Computed values

Ni3Sn4 (100) (C2/m) on AsS2 (100) (P2_1)
functional: r2SCAN+rVV10 with HSE06 band edges
remark: this method failed a lab check: a barrier's change between two metals on one substrate
Schottky barrier to the conduction band: 0.82 eV
Schottky barrier to the valence band: 1.23 eV

Si0.75Ge0.25/Si0.96875Sn0.03125 on Si0.75Ge0.25(001)
functional: HSE06 with spin–orbit coupling
E_c(Si0.96875Sn0.03125) - E_c(Si0.75Ge0.25): -0.133 eV
E_v(Si0.75Ge0.25) - E_v(Si0.96875Sn0.03125): 0.095 eV
calculated energy gap of Si0.75Ge0.25: 1.020 eV
calculated energy gap of Si0.96875Sn0.03125: 0.982 eV

ZrO2 (111) (Fm-3m) grown on 1L-ZrS2
functional: r2SCAN+rVV10
remark: this method missed its lab check
bulk static ε_r of the film material along the surface normal: 37.8
bulk high-frequency dielectric constant of the film material along the film normal: 5.33

TiN on Cd2SeTe(001)
functional: r²SCAN
γ_int: 1.25 J/m^2